DFT results

With PBE+D3(BJ), we obtain for arsenic substituting for sulfur (site 3 of 3) in ordered WS$_{1.5}$Se$_{0.5}$ [P3m1, no. 156] (1/12 substitution) a substitutional energy of 2.05 eV.

With PBE, we obtain for the (11-20) surface of CoCu [P-6m2] (6.1 Å film) an E$_{vac}$ − E$_F$ of 4.20 eV.

Calculations on the (11$\bar{2}$0) surface of ordered Cd$_{0.5}$Zn$_{0.5}$O [P3m1, no. 156] (10.1 Å thick layer) with HSE06+D3(BJ) yield a conduction band minimum below the vacuum level of 4.58 eV.

With r2SCAN, we obtain for neutral nitrogen in an interstitial position in MnS [I$\bar{4}$m2, no. 119] (32-atom supercell, Mn-rich conditions) a formation energy of 1.95 eV.